First-principles data

Crystal & Space group & Method & Lowest zone-center optical phonon frequency (negative if imaginary) [cm⁻¹] \\
\hline
RuRhZnSn & F-43m & SOGGA11 & 152.8 \\
Ti2Co & I4/mmm & PBEsol & 189.1 \\